Simulation summary

We ran transition-state theory on HSE06-D3(BJ)//r2SCAN+rVV10 on the reaction O-H* + O-VOCl2* → (O)2VOCl* + HCl (later ligand exchange; following O-H* + VOCl3 → O-VOCl2* + HCl; the grafted V is bonded to one O of the surface) on amorphous SiO2 with 4.1×10¹⁴ OH/cm² (slab model with a 1.45 nm² lateral cell) (remark: r2SCAN+rVV10 missed its lab check on barriers; one patch of a glass that a learned potential made) and found that its log10 of the rate constant of crossing the barrier in s⁻¹ (from the start of the path, 100 °C) is 3.4, its log10 of the rate constant of crossing the barrier in s⁻¹ (from the start of the path, 200 °C) is 5.1, its log10 of the rate constant of crossing the barrier in s⁻¹ (from the start of the path, 300 °C) is 6.2 and its log10 of the rate constant of crossing the barrier in s⁻¹ (from the start of the path, 400 °C) is 7.0.